We ran r2SCAN+rVV10 on the reaction N-H* + SiH3(NSi2H6) → N-SiH3* + disilazane (first ligand exchange) on β-Si₃N₄(0001) with 6.0 surface NH₂ and 6.0 surface NH species per square nanometre (slab model with a 1.50 nm² lateral cell) (remark: not checked against measurements) and found that its adsorption energy before reaction (negative if bound) is -0.48 eV, its reaction energy (from the separated reactants to the separated products) is -0.17 eV, its reaction energy (from the separated reactants to the adsorbed products, before desorption) is -0.56 eV and its desorption energy of the gaseous product is 0.40 eV.